Computed values

Task: estimate the r2SCAN+rVV10 with HSE06 band edges result for the Pb2ZrTiO6 (100) [perovskite (110)]/rhombohedral BaTiO3 (11-20) interface (remark: this method missed its lab check).
Answer: conduction offset (film less substrate) 0.15 eV

Q: What does r2SCAN+rVV10 with HSE06 band edges give for Pnma BiF3(100) on C2/c SrGeO3(10-1) (remark: this method missed its lab check)?
A: The conduction offset (film less substrate) is -0.39 eV.

Q: What does r2SCAN+rVV10 with HSE06 band edges give for the BiAlO3 (11-20)/MgSc2S4 (110) interface (remark: this method missed its lab check)?
A: The conduction offset (film less substrate) is 0.20 eV.

Task: estimate the r2SCAN+rVV10 with HSE06 band edges result for the PbSe (110)/Cu2SnS3 (010) interface (remark: this method missed its lab check).
Answer: conduction offset (film less substrate) -0.65 eV

Q: What does r2SCAN+rVV10 with HSE06 band edges give for the SrBi2Ta2O9 (100)/BiOCl (001) interface (remark: this method missed its lab check)?
A: The conduction offset (film less substrate) is 0.78 eV.

Q: What does r2SCAN+rVV10 with HSE06 band edges give for the PbBr2 (001)/InP (111)B interface (remark: this method missed its lab check)?
A: The conduction offset (film less substrate) is -0.37 eV.

Task: estimate the r2SCAN+rVV10 with HSE06 band edges result for Pnma LaRhO3(100) on Cmc21 Bi2SiO5(110) (remark: this method missed its lab check).
Answer: conduction offset (film less substrate) -0.13 eV

Q: What does r2SCAN+rVV10 with HSE06 band edges give for the ZnTe (110)/BiInO3 (010) interface (remark: this method missed its lab check)?
A: The conduction offset (film less substrate) is -0.01 eV.

Q: What does r2SCAN+rVV10 with HSE06 band edges give for the GeSb2Te4 (0001)/HfS2 (0001) interface (remark: this method missed its lab check)?
A: The conduction offset (film less substrate) is -0.04 eV.

Task: estimate the r2SCAN+rVV10 with HSE06 band edges result for Pbca PdSe2(001) on P63/mmc Sc2O2S(0001).
Answer: conduction offset (film less substrate) -2.02 eV

Q: What does r2SCAN+rVV10 with HSE06 band edges give for I4/mmm Bi2O2Te(101) on R-3m RbHoS2(11-20) (remark: 4f levels left out)?
A: The conduction offset (film less substrate) is -2.40 eV.

Task: estimate the r2SCAN+rVV10 with HSE06 band edges result for Pnma SrCaSi(001) on C2/c Bi2Se3O10(100) (remark: this method missed its lab check).
Answer: conduction offset (film less substrate) 0.60 eV

Task: estimate the r2SCAN+rVV10 result for the MgGeP2 (101)/CuAlSe2 (101) interface, fit 2 (remark: this method missed its lab check).
Answer: conduction offset (film less substrate) -0.32 eV

Q: What does r2SCAN+rVV10 with HSE06 band edges give for Cmcm TlI(010) on I4/mcm BaTe2(112) (remark: this method missed its lab check)?
A: The conduction offset (film less substrate) is -0.10 eV.

Q: What does r2SCAN+rVV10 with HSE06 band edges give for the InGaP2 (001) [zincblende (100)]/MgGeP2 (001) interface (remark: not checked against measurements)?
A: The conduction offset (film less substrate) is 0.02 eV.

Q: What does r2SCAN+rVV10 with HSE06 band edges give for Fm-3m PbSe(100) on P-3m1 SrMg2N2(0001) (remark: this method missed its lab check)?
A: The conduction offset (film less substrate) is -2.58 eV.